First-principles data

DFT (r2SCAN) predicts that a neutral Cu interstitial in copper platinum fluoride CuPtF6 in P-31c (48 atoms/cell) (remark: doubtful: the cells may differ in a second way, such as a distortion that only some of them made, so their differences needn't come from the stated change) has a DOS within ~0.4 eV of EF of 0.280 states/eV per atom. DFT (r2SCAN) predicts that a neutral Ru vacancy in SrRuO3 in R-3c (30-atom cell) has a DOS within ~0.4 eV of EF of 0.299 states/eV per atom, a spin polarization ratio near the Fermi energy of 44.27 %, a total spin moment per cell of 13.48 μB and a largest atomic spin magnetic moment of 1.556 μB.